Computed values

## Zr2CN (space group P4/mmm)
DFT-PBEsol results
N(EF): 0.246 states/eV per atom
average electron speed at the Fermi level: 8.092 10⁵ m/s

## Pt2Fe3 (space group Immm)
DFT-r2SCAN results
N(EF): 0.676 states/eV per atom
spin polarisation near the Fermi level: -60.92 %
largest local magnetic moment (spin contribution): 3.205 μB

## W3Ru3AlSi2 (space group P-62m)
AM05 results
N(EF): 0.693 states/eV per atom

## TiTa3C4 (space group Pmmm)
DFT (LDA) results
remark: doubtful: the k-mesh, or the interpolation on it, may be too coarse
N(EF): 0.367 states/eV per atom

## RuNiAl2 (space group P4/mmm), +1.2% uniaxial strain along [001]
DFT-PBE results
N(EF): 0.343 states/eV per atom
average electron speed at the Fermi level: 5.422 10⁵ m/s
uniaxial stress (+ tensile, − compressive): 2.902 GPa

## AlVRe2 (space group F-43m), +3% uniaxial strain along [001]
DFT-PBE results
N(EF): 0.907 states/eV per atom
average electron speed at the Fermi level: 3.777 10⁵ m/s

## GaAlNAs (space group P3m1), -3% biaxial strain in the (0001) plane, other dimensions held
PBE+D3 results
remark: doubtful
N(EF): 0.159 states/eV per atom

## auricupride (AuCu3)
DFT-PBEsol results
remark: doubtful
N(EF): 0.300 states/eV per atom
average electron speed at the Fermi level: 8.687 10⁵ m/s

## PbSiGe2 (space group P3m1), at 3 GPa
DFT-PBE results
N(EF): 0.213 states/eV per atom
average electron speed at the Fermi level: 4.419 10⁵ m/s

## CaZrC4 (space group P-1), +3.6% biaxial strain in the (001) plane, other dimensions held
DFT-PBEsol results
N(EF): 0.288 states/eV per atom
elastic strain energy: 25.65 meV atom⁻¹
average in-plane normal stress (+ tensile, − compressive): 8.415 GPa

## CaLa3In4 (space group I4mm)
DFT-PBEsol results
N(EF): 0.951 states/eV per atom

## Ag2CuSn (space group P2_1/m), +1.5% biaxial strain in the (100) plane
LAK results
N(EF): 0.242 states/eV per atom

## VN (space group P63mc), +1.5% biaxial strain in the (0001) plane, other dimensions held
DFT-PBE results
N(EF): 0.535 states/eV per atom
average electron speed at the Fermi level: 2.183 10⁵ m/s
elastic strain energy: 6.312 meV atom⁻¹
average in-plane normal stress (+ tensile, − compressive): 6.127 GPa

## ordered Hf0.25Zr0.75N (space group P4/mmm), -1.2% biaxial strain in the (001) plane
RPBE results
N(EF): 0.300 states/eV per atom

## WTiO4 (space group Cmmm), +2% biaxial strain in the (010) plane
DFT-PBE results
N(EF): 0.693 states/eV per atom
average in-plane normal stress (+ tensile, − compressive): 10.73 GPa

## C15 TaV2 (space group Fd-3m)
revTPSS results
N(EF): 1.893 states/eV per atom

## MnFeP2Te6, two-dimensional (2D) nanosheet
DFT-PBE results
remark: doubtful
N(EF): 0.490 states/eV per atom
spin polarisation near the Fermi level: -46.01 %
largest local magnetic moment (spin contribution): 3.229 μB

## Zn2AsI (space group P-6m2), at 0.5 GPa
DFT (LDA) results
N(EF): 0.209 states/eV per atom
average electron speed at the Fermi level: 5.939 10⁵ m/s

## Sr2NbSnO6 (space group P4/mmm), at 12 GPa
DFT-PBE results
N(EF): 0.426 states/eV per atom

## Ru5Co3Ni2 (space group Cmmm)
DFT-PBE results
N(EF): 1.227 states/eV per atom
spin polarisation near the Fermi level: -4.69 %
largest local magnetic moment (spin contribution): 1.056 μB

## Ta2NbSi6 (space group C222), at 2.5 GPa
DFT-PBE results
N(EF): 0.354 states/eV per atom

## RuMoP (space group P-62m), on the lattice of ZrMoP
DFT-PBEsol results
N(EF): 1.163 states/eV per atom
spin polarisation near the Fermi level: -18.45 %
largest local magnetic moment (spin contribution): 0.328 μB

## HfTi2NiSi4 (space group Pm), at 20 GPa
DFT-r2SCAN results
N(EF): 0.392 states/eV per atom

## gallium monosulfide (space group Fm-3m)
DFT (LDA) results
N(EF): 0.404 states/eV per atom
average electron speed at the Fermi level: 9.312 10⁵ m/s
ΔE (vs. R-3m phase): 151.1 meV atom⁻¹